Simulation summary

* AlPt–a-ZrO$_{2}$ interface: r²SCAN (remark: a learned potential made the glass) work function of the separated electrode 4.379 eV, unrelaxed work of adhesion 2.143 J/m^2
* crystalline Tc on amorphous Al2O3 with 2 O/nm² between them: r²SCAN (remark: a learned potential made the glass) work function of the separated electrode 5.084 eV, unrelaxed work of adhesion 2.148 J/m^2
* largely disordered Al$_{3}$Nb–a-ZrO$_{2}$ interface, with 7 interfacial O atoms per nm²: r²SCAN (remark: a learned potential made the glass) work function of the separated electrode 4.571 eV
* largely disordered Ca3Ni on amorphous HfO2: r²SCAN (remark: a learned potential made the glass) work function of the separated electrode 2.823 eV, unrelaxed work of adhesion 3.139 J/m^2
* crystalline Os$_{3}$Nb–a-Al$_{2}$O$_{3}$ interface, with 2 interfacial O atoms per nm²: r²SCAN (remark: a learned potential made the glass) work function of the separated electrode 4.813 eV, unrelaxed work of adhesion 2.234 J/m^2
* RuY on amorphous HfSiO4: r²SCAN (remark: a learned potential made the glass) work function of the separated electrode 2.772 eV, unrelaxed work of adhesion 2.206 J/m^2
* PbRh–a-Al$_{2}$O$_{3}$ interface: r²SCAN (remark: a learned potential made the glass) work function of the separated electrode 3.969 eV, unrelaxed work of adhesion 0.221 J/m^2
* largely disordered La on amorphous ZrO2 with 7 O/nm² between them: r²SCAN (remark: a learned potential made the glass) work function of the separated electrode 2.765 eV
* Ti$_{3}$La–a-HfO$_{2}$ interface: r²SCAN (remark: a learned potential made the glass) work function of the separated electrode 2.832 eV, unrelaxed work of adhesion 3.088 J/m^2
* crystalline NbTi–a-HfO$_{2}$ interface: r²SCAN (remark: a learned potential made the glass) work function of the separated electrode 4.271 eV, unrelaxed work of adhesion 3.506 J/m^2
* crystalline NbTa on amorphous ZrO2 with 2 O/nm² between them: r²SCAN (remark: a learned potential made the glass) work function of the separated electrode 4.696 eV, unrelaxed work of adhesion 3.510 J/m^2
* Re$_{3}$Fe–a-Al$_{2}$O$_{3}$ interface: r²SCAN (remark: a learned potential made the glass) work function of the separated electrode 4.440 eV, unrelaxed work of adhesion 2.232 J/m^2
* crystalline NbC on amorphous Al2O3 with 2 O/nm² between them: r²SCAN (remark: a learned potential made the glass) work function of the separated electrode 5.426 eV, unrelaxed work of adhesion 2.463 J/m^2
* Zr$_{3}$Ta–a-ZrO$_{2}$ interface: r²SCAN (remark: a learned potential made the glass) work function of the separated electrode 3.483 eV, unrelaxed work of adhesion 4.166 J/m^2
* crystalline Ru–a-HfSiO$_{4}$ interface: r²SCAN (remark: a learned potential made the glass) work function of the separated electrode 4.978 eV, unrelaxed work of adhesion 0.949 J/m^2
* Pb3Ti on amorphous Al2O3: r²SCAN (remark: a learned potential made the glass) work function of the separated electrode 3.841 eV, unrelaxed work of adhesion 0.494 J/m^2
* largely disordered AlPt on amorphous Al2O3 with 4.5 O/nm² between them: r²SCAN (remark: a learned potential made the glass) work function of the separated electrode 5.010 eV
* crystalline TiVN$_{2}$–a-ZrO$_{2}$ interface, with 7 interfacial O atoms per nm²: r²SCAN (remark: a learned potential made the glass) work function of the separated electrode 5.561 eV
* crystalline Pt$_{3}$Ta–a-HfO$_{2}$ interface, with 4.5 interfacial O atoms per nm²: r²SCAN (remark: a learned potential made the glass) work function of the separated electrode 6.194 eV, unrelaxed work of adhesion 3.080 J/m^2
* crystalline Pt$_{3}$Hf–a-HfO$_{2}$ interface, with 7 interfacial O atoms per nm²: r²SCAN (remark: a learned potential made the glass) work function of the separated electrode 5.441 eV, unrelaxed work of adhesion 3.897 J/m^2
* Sr$_{3}$Ti–a-ZrO$_{2}$ interface: r²SCAN (remark: a learned potential made the glass) work function of the separated electrode 2.777 eV
* crystalline Ir$_{3}$Ni–a-HfO$_{2}$ interface, with 7 interfacial O atoms per nm²: r²SCAN (remark: a learned potential made the glass) work function of the separated electrode 6.376 eV, unrelaxed work of adhesion 1.793 J/m^2
* largely disordered CaIr–a-HfSiO$_{4}$ interface: r²SCAN (remark: a learned potential made the glass) work function of the separated electrode 2.759 eV, unrelaxed work of adhesion 2.928 J/m^2
* IrTa–a-HfO$_{2}$ interface: r²SCAN (remark: a learned potential made the glass) work function of the separated electrode 4.110 eV, unrelaxed work of adhesion 3.532 J/m^2
* crystalline Nb$_{3}$WC$_{4}$–a-ZrO$_{2}$ interface, with 4.5 interfacial O atoms per nm²: r²SCAN (remark: a learned potential made the glass) work function of the separated electrode 5.248 eV
* In$_{3}$La–a-HfO$_{2}$ interface: r²SCAN (remark: a learned potential made the glass) work function of the separated electrode 2.796 eV, unrelaxed work of adhesion 1.727 J/m^2
* FeMo–a-Al$_{2}$O$_{3}$ interface: r²SCAN (remark: a learned potential made the glass) work function of the separated electrode 4.091 eV, unrelaxed work of adhesion 2.252 J/m^2
* Ti$_{3}$Bi–a-ZrO$_{2}$ interface: r²SCAN (remark: a learned potential made the glass) work function of the separated electrode 3.482 eV, unrelaxed work of adhesion 2.109 J/m^2
* largely disordered BeNi–a-Al$_{2}$O$_{3}$ interface, with 4.5 interfacial O atoms per nm²: r²SCAN (remark: a learned potential made the glass) work function of the separated electrode 4.915 eV
* crystalline Al$_{3}$Tc–a-ZrO$_{2}$ interface, with 2 interfacial O atoms per nm²: r²SCAN (remark: a learned potential made the glass) work function of the separated electrode 4.319 eV, unrelaxed work of adhesion 2.652 J/m^2
* crystalline W$_{3}$MoC$_{4}$–a-Al$_{2}$O$_{3}$ interface: r²SCAN (remark: a learned potential made the glass) work function of the separated electrode 4.217 eV, unrelaxed work of adhesion 1.020 J/m^2
* largely disordered LuTi–a-Al$_{2}$O$_{3}$ interface, with 4.5 interfacial O atoms per nm²: r²SCAN (remark: a learned potential made the glass) work function of the separated electrode 3.188 eV